DFT results

[WO2Cl(OH)(H2O)2] in aqueous solution (distorted coordination octahedron, total spin 0) was studied in B3LYP-D4/C-PCM with no outer waters, where its bond distance d(O–H) for the H with the most positive atomic charge equals 0.972 Å, its zero-point energy (ZPE) equals 183.7 kJ/mol and its tungsten coordination number (CN) equals 6.
Within B3LYP-D4/C-PCM with no outer waters, Si(C2O4)2(OH)2²⁻ (aq) (octahedral, singlet, ligand bound by 4 carboxyl O; ligand, in any protonation state: oxalate) is found to have a bond distance d(O–H) for the H with the most positive atomic charge of 0.966 Å, a zero-point energy (ZPE) of 221.6 kJ/mol and a silicon coordination number (CN) of 6.